Simulation summary

formula & symmetry & theory & result \\
\hline
cubic Cs2SrCdCl6 & Fm-3m, no. 225 & DFT (PBEsol) & shear modulus (Hill average) 11.68 GPa; Young's modulus (Hill average) 30.86 GPa; elastic constant C11 56.80 GPa; elastic constant C12 14.64 GPa; elastic constant C44 7.70 GPa \\
monoclinic Cs2RbKF4 & P2/m, no. 10 & PET-MAD-S 1.6+D3(BJ) (machine-learned potential) & shear modulus (Hill average) 13.30 GPa; Young's modulus (Hill average) 34.81 GPa; Poisson's ratio (Hill average) 0.308; longitudinal speed of sound in a polycrystal 3.397 km/s; transverse speed of sound in a polycrystal 1.789 km/s; elastic Debye temperature 208.5 K \\